First-principles data

r2SCAN with semicore states run on a-InGaZnO4 at a low density of 5.53 g/cm³, Ga atom (bonded to 4 O at 1.83 to 1.87 Å), non-defective cell, melt-quench realization 4 (remark: such values missed their lab check; a learned potential made the glass) finished: ⁷¹Ga quadrupole coupling constant (C_Q) = -6.0 MHz